Simulation summary

| formula | case | theory | remark | result |
|---|---|---|---|---|
| α-cristobalite SiO2(101) with a single-silanol density of 4.9 nm⁻² | band of the Si-H stretch of SiH2 bonded to N and O (2 modes per cell) at the reacting site after the step O-SiMe3* + SiH2(NEt2)2 → O-SiH2(NEt2)* + SiMe3(NEt2) (earlier: SiMe3(NMe2) binds at O-H and loses NMe2 as HNMe2), 1.6 nm² cell | GGA-PBEsol | not checked against measurements; the product may have lower forms | infrared intensity I⊥ (per cell, field perpendicular to the surface plane) 28 km/mol |
| monoclinic HfO2 | complex of Y at the Hf position and Zr at the Hf position, charge 0, spin 1/2, about C1 symmetry, nucleus: Hf with 7 O at 2.04 to 2.21 Å, 2.14 Å from the atom with the most spin | r2SCAN on HSE06 geometries | - | Voronoi spin population of the atom -0.014 electrons |